First-principles data

Calculations on 4H-SiC (P63mc) with a substitutional Ti concentration of 1.3×10²¹/cm³ (2.78% of C lattice sites) (periodic array of neutral dopants, site beside 4 Si (quasi-cubic), at the undoped r2SCAN lattice, site symmetry m, no spin-orbit coupling) with DFT-r2SCAN (remark: not checked against measurements) yield a calculated mean energy of the third-lowest impurity band in the gap (above the valence band edge) of 1.86 eV, a calculated bottom of the third-lowest impurity band in the gap (above the valence band edge) of 1.66 eV, a calculated top of the third-lowest impurity band in the gap (above the valence band edge) of 1.97 eV, a filling of the third-lowest impurity band in the gap of 100 %, a share on Ti of the third-lowest impurity band in the gap of 48 % and a share on Ti's neighbors of the third-lowest impurity band in the gap of 23 %.